At the PBEsol ΔSCF on r2SCAN+rVV10 geometries level, a surface Al atom (bonded to 3 O, and to C of the adsorbate; 0.3 Å above the adsorbate-free surface's top heavy atom) beside intact adsorbed Pt(MeCp)Me3 on bare α-Al2O3(0001) (coverage 0.73 per nm²) (remark: its lab check passed, but had no case like this) shows an Al 2p3/2 binding energy shift relative to the substrate peak of -0.43 eV.